| crystal | space group | functional | remark | intrinsic resistivity at 300 K [uOhm cm] |
|---|---|---|---|---|
| C1 N1 V2 | Amm2 | PBEsol | - | 48.1 |
| C1 N2 Nb1 V2 | Imm2 | r2SCAN | - | 31.5 |
| Ba1 Cu1 Sn1 | Imm2 | r2SCAN | doubtful | 64.7 |
| NbWSbP | Imm2 | r2SCAN | - | 26.1 |